Computed values

Q: What does HSE give for the (Ge_Ga–V_N) defect complex in wurtzite gallium mononitride [P63mc, hexagonal] (charge +1, spin 1/2, about C3v symmetry, nucleus: N with 1 Ge at 1.92 Å and 3 Ga at 1.97 Å, 1.92 Å from the atom with the most spin, mean of 3 alike)?
A: The net p spin on the atom (in its PAW sphere) is 0.043 electrons.

Task: estimate the HSE result for the (Ge_Al–S_N) defect complex in wurtzite aluminium nitride (charge +1, spin 1/2, about Cs symmetry, nucleus: N with 3 Al at 1.89 to 1.91 Å and 1 Ge at 1.91 Å, 1.91 Å from the atom with the most spin) (remark: this charge is never the stable one).
Answer: net p spin on the atom (in its PAW sphere) 0.057 electrons

Task: estimate the HSE result for the (Zr_Hf–Zr_Hf) defect complex in hafnium(IV) oxide [Pca21, orthorhombic] (charge -1, spin 1/2, about C1 symmetry, nucleus: O with 1 Hf at 2.03 Å and 2 Zr at 2.08 to 2.12 Å, 2.12 Å from the atom with the most spin) (remark: the electron may be partly the host's own).
Answer: net p spin on the atom (in its PAW sphere) -0.006 electrons

Task: estimate the HSE result for the (C_Al–Zn_Al) defect complex in sapphire (aluminum(III) oxide) (charge +2, spin 1, about C1 symmetry, nucleus: O with 3 Al at 1.86 to 2.06 Å, 2.73 Å from the atom with the most spin).
Answer: net p spin on the atom (in its PAW sphere) 0.623 electrons